DFT results

| Formula | Symmetry | System | Theory | Remark | Result |
|---|---|---|---|---|---|
| orthorhombic CSi₅ | Imm2 | at 2 GPa | LDA | - | DOS near EF (about ±0.2 eV) 0.082 states/eV per atom |
| ReMoS2Se2 | R3m | - | PBE+D3(BJ) | - | DOS near EF (about ±0.2 eV) 0.517 states/eV per atom |
| orthorhombic TaReMo₂P₄ | Pmm2 | -2% biaxial strain in the (001) plane | PBEsol | - | DOS near EF (about ±0.2 eV) 0.348 states/eV per atom |
| orthorhombic TaW₂ | Fmmm | +1.5% biaxial strain in the (001) plane | r2SCAN | - | DOS near EF (about ±0.2 eV) 0.453 states/eV per atom; mean carrier speed at the Fermi energy 7.403 10⁵ m/s; strain energy Es 9.171 meV per atom; average in-plane stress (σxx + σyy)/2 (tensile > 0) 5.661 GPa |
| orthorhombic MnFePtNi | Pmmm | +1.6% biaxial strain in the (010) plane | PBE | - | DOS near EF (about ±0.2 eV) 1.065 states/eV per atom; mean carrier speed at the Fermi energy 2.951 10⁵ m/s; spin polarization near the Fermi level -42.12 %; largest single-site spin moment (m_max) 3.228 Bohr magnetons; strain energy Es 3.444 meV per atom; average in-plane stress (σxx + σyy)/2 (tensile > 0) 2.628 GPa |
| rhombohedral Zn₂SbBr | R3m | on the lattice of Zn2AsBr | LDA | - | DOS near EF (about ±0.2 eV) 0.151 states/eV per atom; mean carrier speed at the Fermi energy 4.512 10⁵ m/s |
| PdNi3 | P4/mmm | - | PBE | - | DOS near EF (about ±0.2 eV) 1.716 states/eV per atom; spin polarization near the Fermi level -78.05 %; largest single-site spin moment (m_max) 0.755 Bohr magnetons |
| tetragonal Fe₃Co₃Mg₂C₂ | P4mm | on the lattice of Fe3Co3Zn2C2 | r2SCAN | - | DOS near EF (about ±0.2 eV) 0.724 states/eV per atom; spin polarization near the Fermi level 16.55 %; largest single-site spin moment (m_max) 1.904 Bohr magnetons |
| PtTe2 | P-3m1 | - | LDA | - | DOS near EF (about ±0.2 eV) 0.422 states/eV per atom |
| AuCu2AsSe4 | P-42m | - | PBE | - | DOS near EF (about ±0.2 eV) 0.565 states/eV per atom |
| MgZn3B | P6/mmm | at 6 GPa | BLYP | - | DOS near EF (about ±0.2 eV) 0.304 states/eV per atom |
| orthorhombic ScMnCo | Imma | - | PBE | not the ground state | DOS near EF (about ±0.2 eV) 0.915 states/eV per atom; spin polarization near the Fermi level 5.33 %; largest single-site spin moment (m_max) 0.908 Bohr magnetons |
| orthorhombic ScTaB₂ | Pmn2₁ | - | PBE | - | DOS near EF (about ±0.2 eV) 0.510 states/eV per atom |
| cubic Li₂AgAl | Fm-3m | on the lattice of Li2AgSn | RPBE | - | DOS near EF (about ±0.2 eV) 0.359 states/eV per atom; mean carrier speed at the Fermi energy 9.685 10⁵ m/s |
| hexagonal Cd₃BiNAs₂ | P-6m2 | at 4.5 GPa | PBE | - | DOS near EF (about ±0.2 eV) 0.252 states/eV per atom |
| rock-salt InSe | Fm-3m | - | PBE+D3(BJ) | - | DOS near EF (about ±0.2 eV) 0.493 states/eV per atom; mean carrier speed at the Fermi energy 8.489 10⁵ m/s; Hill-averaged shear modulus GH 14.50 GPa; Hill-averaged Young's modulus 40.08 GPa; total-energy difference E − E_R3m 24.19 meV per atom; νH 0.382 |